DFT results

Formula; Case; Method; Substitutional energy [eV]
orthorhombic lanthanum gallate; Ge substituting for O (GeO) (site 1 of 2), 1 of 24 replaced; r²SCAN; 9.56